{"formula": "gaseous Rh(Me-amd)(cod)⁺", "case": "doublet, cation of: (1,5-cyclooctadiene)(N,N'-dimethylacetamidinato)rhodium", "xc": "ωB97X-D3(BJ)", "shortest center-to-ligand Rh-N distance [Å]": 2.002, "max. central atom-ligand distance d(Rh-N) [Å]": 2.007, "shortest center-to-ligand Rh-C distance [Å]": 2.206, "max. central atom-ligand distance d(Rh-C) [Å]": 2.213, "angle between two Rh–N bonds [°]": 65, "N-Rh-cod angle [degrees]": 147}